DFT results

| compound | space group | system | theory | remark | result |
|---|---|---|---|---|---|
| MnGa4 | Im-3m | +3.6% biaxial strain in the (001) plane | MACE-MPA-0 (machine-learned potential) | - | cell volume per atom 18.7 Å3/atom |
| Pb5C4Ge | R3m | at 0.5 GPa | PW91 | - | cell volume per atom 22.3 Å3/atom |
| Ga6AlSb7 | Imm2 | at 1.5 GPa | DFT-PBEsol | - | cell volume per atom 27.9 Å3/atom |
| monoclinic NaCrO₂ | C2/m, #12 | shear strain of +3.38% between the [010] and [001] directions | MACE-MPA-0+D3(BJ) (machine-learned potential) | - | E_strain 2.345 meV atom⁻¹; τ 2.084 GPa |
| rhombohedral ZrSi₅N₈ | R-3m, #166 | - | HSE06@PBE | - | theoretical smallest direct gap 3.063 eV |
| orthorhombic NaZnHCl₂ | Pmmm, #47 | external pressure of 15 GPa | DFT (LDA) | - | average electron effective mass 0.65 m_e |
| orthorhombic In₅GaSbBi₅ | Pmm2, #25 | +1% strain applied along the [010] axis | PBE+D3(BJ) | - | cell volume per atom 28.6 Å3/atom |
| elpasolite Cs₂LiLaCl₆ | Fm-3m, #225 | - | PET-MAD-S 1.6 (machine-learned potential) | - | formation energy from the elements -2.48 eV/atom |
| tetragonal LuTaO₄ | I-4m2, #119 | - | DFT-PBE | - | elastic tensor component C44 4.38 GPa |
| K4CdP2 | R-3m | on the lattice of K4ZnP2 | PBE+D3(BJ) | - | theoretical smallest direct gap 1.076 eV |
| CuGaO2 | P4mm | - | DFT (LDA) | doubtful: it includes the strain energy of another functional's geometry | formation energy from the elements -0.94 eV/atom |
| monoclinic Ge₄STe₃ | Pm, #6 | +1% strain applied along the [001] axis | rev-vdW-DF2 | - | E_strain 0.564 meV atom⁻¹; uniaxial stress σ (positive in tension) 0.743 GPa |